Q: What does rev-vdW-DF2 give for a nanosheet of Sn2PtS4Se2 (Cm) (1 layer)?
A: The electron band mass is 0.78 m_0.

Task: estimate the r2SCAN+rVV10 result for a nanosheet of Po2Bi2S (R-3m) (2 layers).
Answer: electron band mass 0.06 m_0

Q: What does HSE06 give for Cs2CaH4 (I4/mmm)?
A: The electron band mass is 0.61 m_0.

Task: estimate the r2SCAN+rVV10 result for HfSi3O8 (Immm).
Answer: electron band mass 0.84 m_0

Task: estimate the BEEF-vdW result for BiSb2GaSe6 (Cm).
Answer: electron band mass 0.31 m_0

Task: estimate the r2SCAN result for Ca3SeC3 (P-6m2).
Answer: electron band mass 1.20 m_0

Task: estimate the TM result for hexagonal strontium nickelate.
Answer: electron band mass 1.28 m_0

Q: What does rVV10 give for Ta2Cr2O11 (R-3m) (remark: doubtful)?
A: The electron band mass is 1.27 m_0.

Task: estimate the r2SCAN+D3(BJ) result for a nanosheet of manganese(II) fluorosulfate (P-3) (2 layers) (remark: doubtful).
Answer: electron band mass 7.98 m_0

Task: estimate the PBEsol result for PbHf2ZrO7 (P21/m).
Answer: electron band mass 0.85 m_0

Task: estimate the HISS result for LiCrBr4 (P2/m) (remark: doubtful).
Answer: electron band mass 1.05 m_0

Task: estimate the optPBE-vdW result for Cd4Sn2Se3S5 (Pm).
Answer: electron band mass 0.19 m_0

Q: What does N12 give for strontium orthosilicate (I4/mmm)?
A: The electron band mass is 0.55 m_0.

Q: What does vdW-DF2 give for nickel perrhenate (P-3m1) (remark: doubtful)?
A: The electron band mass is 5.36 m_0.

Q: What does SCAN give for CsRbPb2Br6 (P4/mmm)?
A: The electron band mass is 0.22 m_0.

Q: What does vdW-DF give for TaV3O10 (P1) (remark: doubtful)?
A: The electron band mass is 3.28 m_0.